Compound, Symmetry, Case, Method, Remark, Result
stannite Cu2CdSnTe4, -, In-for-Cd substitution (In_Cd), HSE06 hybrid DFT, -, transition level above valence band (+1/0) 0.69 eV; transition level below conduction band (+1/0) 0.02 eV
cubic Ba2ZrTiO6, "Fm-3m, no. 225", Nb-for-Zr substitution (Nb_Zr), HSE06 hybrid DFT, -, transition level above valence band (+1/0) 3.75 eV; transition level below conduction band (+1/0) 0.11 eV
zircon-type hafnium(IV) silicate, -, vacancy–F complex (Va_Hf–F_O), r2SCAN meta-GGA, the host may rearrange around F_O–v_Hf(+1), transition level above valence band (+1/-1) 0.52 eV
orthorhombic HgPbP14, "Pnma, no. 62", vacant Hg site (Va_Hg), r2SCAN with HSE06 band edges, further charges may be stable, transition level above valence band (0/-2) 0.93 eV; transition level below conduction band (0/-2) 1.11 eV
hexagonal Dy3CuGeSe7, "P6_3, no. 173", vacant Ge site (Va_Ge), HSE06 hybrid DFT, 4f levels left out, transition level above valence band (+2/+1) 0.69 eV; transition level below conduction band (+2/+1) 1.34 eV; transition level above valence band (+1/0) 0.85 eV; transition level below conduction band (+1/0) 1.19 eV; transition level above valence band (0/-2) 0.98 eV; transition level below conduction band (0/-2) 1.05 eV
stibioclaudetite (SbAsO3), P21/c, Se on As's site, r2SCAN+rVV10 with HSE06 band edges, -, transition level above valence band (+1/-1) 2.59 eV; transition level below conduction band (+1/-1) 1.91 eV; transition level above valence band (-1/-3) 3.38 eV; transition level below conduction band (-1/-3) 1.12 eV
orthorhombic Si2(CN2)N2, "Aea2, no. 41", Fe interstitial (Fe_i), r2SCAN with HSE06 band edges, -, transition level above valence band (-1/-2) 4.45 eV; transition level below conduction band (-1/-2) 1.32 eV; transition level above valence band (-2/-3) 5.43 eV; transition level below conduction band (-2/-3) 0.35 eV
monoclinic AgInTeSe, "Cc, no. 9", F-for-Se substitution (F_Se), r2SCAN+rVV10 with HSE06 band edges, further charges may be stable, transition level above valence band (+1/-1) 0.86 eV; transition level below conduction band (+1/-1) 0.06 eV
monoclinic ZnP2S6, "C2/c, no. 15", S on the Zn site (S_Zn), r2SCAN with HSE06 band edges, further charges may be stable, transition level above valence band (+1/0) 0.10 eV; transition level below conduction band (+1/0) 2.95 eV; transition level above valence band (0/-1) 1.84 eV; transition level below conduction band (0/-1) 1.20 eV; transition level above valence band (-1/-2) 2.17 eV; transition level below conduction band (-1/-2) 0.87 eV
wurtzite AlN, P63mc, O on N's site next to interstitial N, HSE06 hybrid DFT, O_N–N_i(+3) is lower with its parts further apart; the host may rearrange around O_N–N_i(+3); O_N–N_i(+2) is lower with its parts further apart; the host may rearrange around O_N–N_i(+2), transition level above valence band (+3/+2) 0.13 eV; transition level below conduction band (+3/+2) 5.47 eV
chalcopyrite BeGeN2, -, vacant Be site (Va_Be), r2SCAN with HSE06 band edges, -, transition level above valence band (-1/-2) 2.05 eV; transition level below conduction band (-1/-2) 2.41 eV
β-tin(II) tetraborate, -, O self-interstitial (O_i), r2SCAN with HSE06 band edges, further charges may be stable, transition level above valence band (+1/0) 0.42 eV; transition level below conduction band (+1/0) 4.37 eV; transition level above valence band (0/-2) 2.70 eV; transition level below conduction band (0/-2) 2.09 eV
tri-α-PbO2-type zinc tantalate, -, Mn-for-Zn substitution (Mn_Zn), HSE06 hybrid DFT, further charges may be stable, transition level above valence band (+3/+2) 0.03 eV; transition level below conduction band (+3/+2) 4.62 eV; transition level above valence band (+2/+1) 1.49 eV; transition level below conduction band (+2/+1) 3.16 eV; transition level above valence band (+1/0) 2.14 eV; transition level below conduction band (+1/0) 2.51 eV
monoclinic HgZn2Te3, "Cc, no. 9", "F-for-Te substitution (F_Te), 4a site at (0.14, 0.09, 0.39)", r2SCAN+rVV10 with HSE06 band edges, -, transition level above valence band (+1/-1) 0.67 eV; transition level below conduction band (+1/-1) 0.77 eV
rhombohedral Ba3ZnPtO6, "R-3c, no. 167", O self-interstitial (O_i), r2SCAN with HSE06 band edges, further charges may be stable, transition level above valence band (0/-2) 2.02 eV; transition level below conduction band (0/-2) 2.29 eV
beta-trisilicon tetranitride, "P6_3/m, no. 176", B–Al complex (B_Si–Al_Si), HSE06 hybrid DFT, the host may rearrange around Al_Si–B_Si(+1), transition level above valence band (+1/0) 0.20 eV; transition level below conduction band (+1/0) 5.58 eV
Ru2HfSi, Fm-3m, In on Si's site, r2SCAN with HSE06 band edges, "Its formation energy is below zero at every Fermi level, so either the crystal takes up this defect in bulk, or a competing phase that would limit it isn't listed", transition level above valence band (0/-1) 0.00 eV; transition level below conduction band (0/-1) 0.84 eV
rhombohedral moly disulfide, -, "Cl-for-S substitution (Cl_S), 3a site at (0, 0, 0.42)", r2SCAN+rVV10 with HSE06 band edges, -, transition level above valence band (+1/0) 0.96 eV; transition level below conduction band (+1/0) 0.46 eV
monoclinic PdP2O6, "C2/c, no. 15", vacant Pd site (Va_Pd), r2SCAN with HSE06 band edges, "The perfect crystal gains by a distortion that a defect or a carrier set off in another calculation, so it is probably unstable at 0 K, and these numbers are for the undistorted form", transition level above valence band (-1/-2) 1.90 eV; transition level below conduction band (-1/-2) 2.00 eV
monoclinic ErMoO4Cl, "C2/m, no. 12", "Cl on the O site (Cl_O), 8j site at (0.2, 0.31, 0.15)", HSE06 hybrid DFT, 4f levels left out, transition level above valence band (+1/0) 2.23 eV; transition level below conduction band (+1/0) 1.53 eV
monoclinic Ba2LaTaO6, "P2_1/c, no. 14", vacant Ba site (Va_Ba), r2SCAN with HSE06 band edges, further charges may be stable, transition level above valence band (+2/-1) 0.79 eV; transition level below conduction band (+2/-1) 4.31 eV; transition level above valence band (-1/-2) 1.11 eV; transition level below conduction band (-1/-2) 3.99 eV
hexagonal barium aluminum oxide, "P6_3, no. 173", "Cl-for-O substitution (Cl_O), 6c (0.18, 0.68, 0.74)", r2SCAN with HSE06 band edges, -, transition level above valence band (+1/-1) 4.59 eV; transition level below conduction band (+1/-1) 1.21 eV
high-pressure clinoenstatite (MgSiO3), C2/c, Al on Si's site, HSE06 hybrid DFT, -, transition level above valence band (0/-1) 1.45 eV; transition level below conduction band (0/-1) 5.18 eV
monoclinic neodymium sulfate hydroxide (Nd(SO4)(OH)), "P2_1/c, no. 14", vacant Nd site (Va_Nd), r2SCAN with HSE06 band edges, 4f levels left out, transition level above valence band (0/-1) 2.01 eV; transition level below conduction band (0/-1) 5.38 eV; transition level above valence band (-1/-3) 2.71 eV; transition level below conduction band (-1/-3) 4.68 eV